Calculated properties

[MACE-MPA-0 (machine-learned potential)] Nb2S2SeTe (space group P3m1), P3m1 order with 8% unlike pairs (remark: doubtful: it includes the strain energy of another functional's geometry): energy relative to the P3m1 ordering with 23% unlike pairs = -9.240 meV per atom